Calculated properties

Calculations on a freestanding sheet of Mo4S5Se2Te [Pm] (2 layers) with SCAN+rVV10 (remark: doubtful) yield an ionization potential of 4.91 eV.

Calculations on a freestanding sheet of SbSeCl [P3m1] (1 layer) with rVV10 (remark: doubtful) yield an ionization potential of 6.02 eV.

With HSE06, we obtain for the (010) facet of B4NP2As [Cm] (7.6 Å film) an ionization potential of 5.98 eV.

With PBEsol, we obtain for the (11-20) facet of MgCd2ZnSe4 [P3m1] (10.5 Å film) an ionization potential of 5.85 eV.

Calculations on the (001) facet of pyroxene SrCoGe2O6 (10.5 Å film) with r²SCAN yield an ionization potential of 4.62 eV.

Calculations on the (11-20) surface of GaB2P2Sb [P3m1] (9.0 Å film) with HSEsol yield an ionization potential of 5.21 eV.

Calculations on the (111) facet of Rb2PdF6 [Fm-3m] (9.9 Å film) with r²SCAN+D3(BJ)-ATM yield an ionization potential of 7.38 eV.

Calculations on the (11-20) facet of LiMnIrO6 [P312] (7.5 Å film) with r²SCAN (remark: doubtful) yield an ionization potential of 6.81 eV.

Calculations on a sheet of GeBiSbTe4 [C2/m] (1 layer) with r²SCAN+rVV10 yield an ionization potential of 5.12 eV.

With LDA, we obtain for the (010) surface of CdZn3S3Se [Cm] (7.8 Å film) an ionization potential of 6.33 eV.

With HSE06, we obtain for the (010) surface of Cs4PtO4 [C2/m] (9.9 Å film) an ionization potential of 4.07 eV.

With r²SCAN+rVV10, we obtain for the (110) facet of LaAgInGa [F-43m] (5.0 Å film) an ionization potential of 3.43 eV.